{"formula": "gaseous TaCl5(C2H4)⁻", "case": "doublet, anion of: pentachloro(ethylene)tantalum", "xc": "ωB97X-D3(BJ)", "highest Hirshfeld spin population on one Cl atom": 0.07, "Hirshfeld spin population on the ethylene ligand": 0.21}
{"formula": "SiH3 adsorbed on Ir(111) with an Si precoverage of 7.8 nm⁻²", "case": "1.03 nm² cell", "xc": "optB88-vdW//rev-vdW-DF2", "remark": "the same calculation in rev-vdW-DF2 missed its lab check on clean surfaces; an adsorbed state may be short-lived", "change in adsorption energy from the clean surface (positive if weaker) [eV]": 0.36}
{"formula": "second transition state in the aqueous cleavage of the Si-Si bond of SiH2(OH)-SiH2OH (a cluster model of silicon) by OH⁻", "case": "3 further explicit waters, etchant at 1 mol/L, associative path; at this point: Si-Si breaks", "xc": "ωB97M-V/SMD//B3LYP-D4", "Si-Si Wiberg bond order (bond to the leaving group)": 0.43, "intrinsic atomic orbital charge on the central Si [e]": 1.21, "intrinsic atomic orbital charge on the leaving Si [e]": 0.32}
{"formula": "gas-phase dissociative electron attachment e⁻ + B(allyl)Me2 → B(allyl)Me⁻ + CH3", "xc": "ωB97M-V//ωB97X-D3(BJ)", "remark": "not checked against measurements", "thermochemical threshold energy at 0 K [eV]": 2.54}